* CsN9W6 [P-62m, #189]: r²SCAN density ρ 10.02 g/cc, E_hull (compound itself excluded from the hull) 124 meV atom⁻¹, cohesive energy per atom 6.17 eV atom⁻¹, total density of states (TDOS) at EF 0.28 per eV per atom
* ordered Sn0.5Ge2.5As [R3m, #160]: r²SCAN+rVV10 density ρ 5.52 g/cc, E_hull (compound itself excluded from the hull) 46 meV atom⁻¹, cohesive energy per atom 3.73 eV atom⁻¹, total density of states (TDOS) at EF 0.07 per eV per atom
* Ge2Na2Se5 [Pna2_1, #33]: r²SCAN+rVV10 density ρ 4.11 g/cc, E_hull (compound itself excluded from the hull) -14 meV atom⁻¹, cohesive energy per atom 3.36 eV atom⁻¹; vs experiment: Ge2Na2Se5 (orthorhombic, first modification): density = 4.07 g/cm³ (X-ray density)
* C5N3Ti16 [Cm, #8]: r²SCAN density ρ 4.67 g/cc, E_hull (compound itself excluded from the hull) 34 meV atom⁻¹, cohesive energy per atom 6.29 eV atom⁻¹, total density of states (TDOS) at EF 0.63 per eV per atom
* BaCu4Se2S [Cmcm]: r²SCAN density ρ 6.24 g/cc, E_hull (compound itself excluded from the hull) 28 meV atom⁻¹, cohesive energy per atom 3.92 eV atom⁻¹
* Ca3GeS2Se2 [Cm, #8]: r²SCAN+rVV10 density ρ 3.58 g/cc, E_hull (compound itself excluded from the hull) 33 meV atom⁻¹, cohesive energy per atom 4.64 eV atom⁻¹
* NiAu2Ga4Ge2 [P-3m1]: GGA-PBEsol density ρ 9.18 g/cc, E_hull (compound itself excluded from the hull) 40 meV atom⁻¹, total density of states (TDOS) at EF 0.39 per eV per atom
* Au3CuTi4 [Pmm2, #25]: GGA-PBEsol density ρ 11.19 g/cc, E_hull (compound itself excluded from the hull) 53 meV atom⁻¹, total density of states (TDOS) at EF 0.77 per eV per atom
* CaO4Sb2 [P4_2/mbc, #135]: r²SCAN density ρ 4.41 g/cc, E_hull (compound itself excluded from the hull) 52 meV atom⁻¹, cohesive energy per atom 4.62 eV atom⁻¹
* Ge4Re25 [I-43m, #217]: r²SCAN density ρ 18.84 g/cc, cohesive energy per atom 6.90 eV atom⁻¹, total density of states (TDOS) at EF 0.841 per eV per atom
* LaY2IrN [Cmcm]: r²SCAN density ρ 8.02 g/cc, E_hull (compound itself excluded from the hull) 192 meV atom⁻¹, cohesive energy per atom 5.85 eV atom⁻¹, total density of states (TDOS) at EF 0.70 per eV per atom
* bixbyite Ti2O3 [Ia-3]: r²SCAN+U density ρ 4.32 g/cc, E_hull (compound itself excluded from the hull) -44 meV atom⁻¹; vs experiment: Ti2O3 (trigonal, R-3c): density = 4.6 g/cm³